Calculated properties

uncovered (111) face of copper, surface Cu atom (bonded to 9 Cu, and to Ge of the adsorbate; level with the adsorbate-free surface's top heavy atom) beside intact adsorbed Ge(OMe)4, adsorbed at an areal density of 1.14/nm² / r2SCAN+rVV10 (remark: at best metastable, as a reacted form is lower) / shortest Cu–Cu bond 2.47 angstrom / maximum bond distance r_max(Cu–Cu) 2.66 angstrom / distance from surface Cu to the bonded Ge atom of the adsorbate 2.35 angstrom